crystal & space group & system & functional & remark & substitution energy [eV] \\
\hline
TaSn₂SSe₅ & P3m1 & Pb(Sn) (next to 6 Se), 1/8 substitution & r²SCAN+D3(BJ) & - & 1.1 \\
Sc3Ru2Ni & P4/mmm & Fe substituting for Ni, 1 in 4 & DFT (PBEsol) & - & 1.4 \\
Nb₆Zn₇ & R3̄m & Ga(Zn) (6-fold site), 1/28 substitution & OFR2 & doubtful: it includes the strain energy of another functional's geometry & -0.5 \\
ZrTiSnS₆ & P3m1 & Sc(Ti), 1/4 substitution & r²SCAN+rVV10 & - & -0.5 \\
CuCo₂Te₄ & I4₁/amd & Sb(Te), 1/16 substitution & OFR2 & doubtful: it includes the strain energy of another functional's geometry & 0.4 \\
La₂Au₃GaAl₄ & C222 & Y(La), 1/6 substitution & DFT (PBEsol) & - & 0.3 \\
LaAl₃Si & I4mm & In(Al) (5-fold site), 1/15 substitution & DFT-LDA & doubtful: it includes the strain energy of another functional's geometry & 0.3 \\
Y2Ir2O7 & Fd-3m & Se substituting for O (next to 2 Ir), 1 in 28 & hybrid DFT (HSE06) & doubtful: the run may have ended in a false, metastable or unconverged electronic or spin state & 4.1 \\